Calculated properties

| Compound | Space group | Case | Functional | Remark | Result |
|---|---|---|---|---|---|
| Sc5As3 | P6_3/mcm, no. 193 | neutral scandium-site vacancy (8-fold site), calculated in a cell of 48 atoms | PBEsol | - | density of states within about 0.4 eV of the Fermi level 0.735 states/eV per atom |
| Au3Sr7 | P6_3mc, no. 186 | barium replacing strontium (site 1 of 3), Ba doping level: 7.14% | HSEsol | - | density of states within about 0.4 eV of the Fermi level 0.662 states/eV per atom |
| TiHf6C7 | R-3m, no. 166 | neutral interstitial carbon, calculated in a cell of 42 atoms | optB88-vdW | - | density of states within about 0.4 eV of the Fermi level 0.166 states/eV per atom |
| Al3Au4Sr2Ge | P-4m2, no. 115 | arsenic replacing germanium, sublattice concentration 1/4 | r²SCAN+SOC | - | density of states within about 0.4 eV of the Fermi level 0.401 states/eV per atom |
| Cu13Pd3 | Amm2, no. 38 | neutral boron at an interstitial site, calculated in a cell of 32 atoms | HSE12 | - | density of states within about 0.4 eV of the Fermi level 0.180 states/eV per atom |
| Sc8P3S4O | R-3m, no. 166 | - | vdW-DF2 | - | density of states within about 0.4 eV of the Fermi level 0.442 states/eV per atom |
| La8Ge5Sb | I-4, no. 82 | neutral lanthanum-site vacancy (3-fold site), calculated in a cell of 28 atoms | rev-vdW-DF2 | doubtful | density of states within about 0.4 eV of the Fermi level 0.637 states/eV per atom |
| RhCa3Sr | P-1, no. 2 | neutral rhodium-site vacancy, calculated in a cell of 30 atoms | PBEsol | - | density of states within about 0.4 eV of the Fermi level 0.775 states/eV per atom |
| In3GaSe4 | Pm-3m | - | optB88-vdW | - | density of states within about 0.4 eV of the Fermi level 0.427 states/eV per atom; highest zone-centre vibration of the computed cell 141.7 cm⁻¹ |
| Zr6MnIn2 | P-62m | neutral Zr interstitial, 27-atom cell | LDA | - | density of states within about 0.4 eV of the Fermi level 1.040 states/eV per atom |
| HfV3In2C2 | P3m1 | Mo substituting for V (site 3 of 3), 1 in 12 | HISS | - | density of states within about 0.4 eV of the Fermi level 0.399 states/eV per atom |
| Mo2Ir3Rh3 | P-6m2 | - | PBEsol | - | density of states within about 0.4 eV of the Fermi level 0.720 states/eV per atom |
| BiIn | P4/nmm, no. 129 | arsenic replacing bismuth, sublattice concentration 1/16 | LDA | - | density of states within about 0.4 eV of the Fermi level 0.353 states/eV per atom |
| Ga2CuIr2MnTi2 | P-4m2, no. 115 | - | r²SCAN+SOC | - | density of states within about 0.4 eV of the Fermi level 0.348 states/eV per atom |
| SnLaO | P4/nmm, no. 129 | carbon replacing oxygen, sublattice concentration 1/8 | PBEsol | - | density of states within about 0.4 eV of the Fermi level 0.392 states/eV per atom |
| Cu3AsS4 | I-42m | Te substituting for As, 1 in 5 | TM | - | density of states within about 0.4 eV of the Fermi level 0.316 states/eV per atom |
| NiAs-type TiSe | - | - | r²SCAN+rVV10 | - | density of states within about 0.4 eV of the Fermi level 0.639 states/eV per atom |
| A15 IrTi3 | - | bismuth replacing titanium, sublattice concentration 1/24 | TM | - | density of states within about 0.4 eV of the Fermi level 1.252 states/eV per atom |
| ZnHf2 | I4/mmm, no. 139 | tantalum replacing hafnium, sublattice concentration 1/18 | AM05 | - | density of states within about 0.4 eV of the Fermi level 0.743 states/eV per atom |
| MnFePt3Ni3 | Pmmm | - | PBEsol | - | density of states within about 0.4 eV of the Fermi level 0.817 states/eV per atom; spin polarisation near the Fermi level -11.83 %; largest spin moment on one atom 3.505 μB |
| VNbCSn | P-6m2, no. 187 | neutral niobium-site vacancy, calculated in a cell of 32 atoms | r²SCAN+rVV10 | - | density of states within about 0.4 eV of the Fermi level 0.642 states/eV per atom |
| Mo4WNb2 | R3m, no. 160 | vanadium replacing molybdenum (next to 4 Mo and 4 Nb), sublattice concentration 1/16 | HSE06 | - | density of states within about 0.4 eV of the Fermi level 0.432 states/eV per atom |
| YZrZn | Cmcm | Sc substituting for Zr, 1 in 12 | HSE06 | - | density of states within about 0.4 eV of the Fermi level 0.655 states/eV per atom |
| PtY2Si3 | P6/mmm, no. 191 | - | r²SCAN+SOC | - | density of states within about 0.4 eV of the Fermi level 0.302 states/eV per atom |